- Zr4TiN5 (space group R-3m): DFT-r2SCAN density of electronic states g(E) within roughly 0.2 eV on either side of the Fermi level 0.346 states/eV per atom